Computed values

Task: estimate the r2SCAN-D4//ωB97X-D3(BJ) result for the gas-phase abstraction Ni(Me-amd)2 + H → Ni(CH3NC(CH2)NCH3)(Me-amd) + H2 (Me-amd: N,N'-dimethylacetamidinate) (remark: the same calculation in ωB97M-V missed its lab check on activation energies).
Answer: enthalpic barrier at 298 K from infinitely separated reactants along the doublet reaction path -6.6 kJ/mol

Task: estimate the r2SCAN-D4//ωB97X-D3(BJ) result for the gas-phase protolysis Rh(MeCp)(chd) + HI → Rh(chd)I + MeCpH (MeCpH: 1-methylcyclopentadiene, chd: 1,3-cyclohexadiene) (remark: the same calculation in ωB97M-V missed its lab check on activation energies; the saddle lies below the separated products).
Answer: ΔH‡ (298 K, singlet path, vs. separated reactants) 27.4 kJ/mol

Task: estimate the ωB97M-V//ωB97X-D3(BJ) result for the gas-phase abstraction Nb(CH3)3Cl2 + CH3 → Nb(CH3)3Cl + CH3Cl (remark: this method missed its lab check on activation energies).
Answer: enthalpic barrier at 298 K from infinitely separated reactants along the doublet reaction path 65.5 kJ/mol

Q: What does PW6B95-D3(BJ)//ωB97X-D3(BJ) give for the gas-phase ligand exchange Ir(cod)Cp + Al(CH3)3 → Ir(CH3)(cod) + Al(CH3)2Cp (cod: 1,5-cyclooctadiene) (remark: not checked against measurements; the saddle lies below the separated products; part of the path wasn't followed, so the barrier may be higher)?
A: The ΔH‡ (298 K, singlet path, vs. separated reactants) is 36.2 kJ/mol.

Q: What does ωB97M-V//ωB97X-D3(BJ) give for the gas-phase ligand exchange RuHCl3 + SiH4 → RuH2Cl2 + SiH3Cl (remark: not checked against measurements; a ground state's spin is unsure; spin-contaminated)?
A: The ΔH‡ (298 K, singlet path, vs. separated reactants) is 11.4 kJ/mol.

Task: estimate the PBE0-D3(BJ)//ωB97X-D3(BJ) result for the gas-phase abstraction Pt(MeCp)(CH3)3 + CF3 → Pt(MeCp)(CH2)(CH3)2 + CHF3 (remark: the same calculation in ωB97M-V missed its lab check on activation energies).
Answer: enthalpic barrier at 298 K from infinitely separated reactants along the doublet reaction path 8.4 kJ/mol

Q: What does PW6B95-D3(BJ)//ωB97X-D3(BJ) give for the gas-phase protolysis MoCp2Cl2 + HCl → MoCpCl3 + CpH (remark: the same calculation in ωB97M-V missed its lab check on activation energies; part of the path wasn't followed, so the barrier may be higher)?
A: The activation enthalpy ΔH‡ at 298 K for the triplet pathway from isolated reactants is 128.7 kJ/mol.

Task: estimate the r2SCAN-D4//ωB97X-D3(BJ) result for the gas-phase abstraction Si(CH3)3(N(CH3)2) + CF3 → Si(CH3)3(N(CH2)(CH3)) + CHF3 (remark: the same calculation in ωB97M-V missed its lab check on activation energies).
Answer: enthalpic barrier at 298 K from infinitely separated reactants along the doublet reaction path -11.5 kJ/mol